DFT results

zinc-blende ZnS(110) surface with one H2S for every top-layer Zn, a third of them dissociated into SH and H, C atom (in C2H8N, which has no bond to the surface; bonded to 3 H and N; one of 2 alike) of reacted HNMe2 (turned into C2H8N (with H from the slab, with no bond to the surface)), adsorbed at an areal density of 0.82/nm² by r2SCAN on r2SCAN+rVV10 geometries (remark: the surface is metastable, as it has a lower form; other products may be lower) → Bader charge of C (ground state) 0.24 e, Bader charge of C (with the core hole, counting its charge) -0.81 e, adsorbate's gain of Bader electrons with the core hole (which overstates the charge transfer) 0.15, range of the initial-state C 1s shifts over the like atoms (highest less lowest) 0.18 eV